Computed values

When a Zn interstitial defect in yttrium aluminum garnet (Al5Y3O12) is calculated with r²SCAN (remark: the spin is unsure; a lower state may be missing), the number of unpaired electrons (q = +2) is 0.0, the number of unpaired electrons (q = +1) is 1, the number of unpaired electrons (q = 0) is 0.0 and the local magnetic moment on the Zn atom in charge state +1, within its PAW sphere is 0.25 Bohr magnetons.
We ran transition-state theory on r2SCAN+rVV10 on the reaction O-[C3H9Si]* + MoOF4 → O-MoOF3* + [C3H9Si]F at a full inhibitor layer of (dimethylamino)trimethylsilane (bound by SiMe3(NMe2) + H* → SiC3H9* + C2H7N; 2.8 per nm²), less one molecule per cell, on a-SiO2 with an OH site density of 4.1 sites/nm² (1.45 nm² cell, gas at 10 Pa) (remark: not checked against measurements; one patch of a glass that a learned potential made; the slab has a lower form; with estimated vibrations) and found that its log10 A (s⁻¹), reaction from the adsorbed state, 400 °C is 13.2 and its log10 of the surface reaction rate constant relative to the adsorbed state, k in s⁻¹, T = 400 °C is 1.2.
We ran HSE on a Cl interstitial defect in ordered Sc0.125Al0.875N [Cm, no. 8] (an ordered alloy) (remark: a lower state may be missing; not converged with the cell's size; a charge may not be stable; the host's gap may be too narrow; the guest may have taken a host atom's site; this method missed its lab check) and found that its trap level E_t − E_v (2+/+) is 2.15 eV and its trap depth E_c − E_t (2+/+) is 3.23 eV.
When the dissociation of InH(OH2) into In(OH2) and H in the gas phase is calculated with r2SCAN-D4//ωB97X-D3(BJ) (remark: not checked against measurements), the BDE at 0 K is 2.57 eV.